DFT results

Crystal  System  Theory  Remark  Ea,min (single proton hop to another O, q = +1) [eV]
interstitial H in amorphous InGaZnO4 (cooled at 270 K/ps)  mean over sites  HSE06 (relaxed in HSE06)  a learned potential made the glass; not checked against measurements  0.70